formula  symmetry  case  method  remark  result
triclinic BGaIn2NP3  P1  biaxially strained by -2% in the (010) plane  DFT-PBEsol  -  strain-induced change in total energy 8.715 meV per atom; avg. in-plane stress (+ = tension) -4.010 GPa
triclinic C3H3N7O3  P-1  -  r2SCAN+D3(BJ)  doubtful  reciprocal of the direction-averaged inverse hole effective mass 3.976 m_0
Mo3WO12  Cm  +3% biaxial strain in the (001) plane, other dimensions held  DFT (LDA)  doubtful  effective mass of electrons 1.24 m_0
rock-salt yttrium monoxide  -  -  DFT-r2SCAN  -  DOS within ~0.2 eV of E_F 0.396 states/eV per atom; mean Fermi speed 8.633 10⁵ m/s; G_H 88.94 GPa; Young's modulus (Voigt–Reuss–Hill average) 224.1 GPa; C11 339.9 GPa; C12 63.48 GPa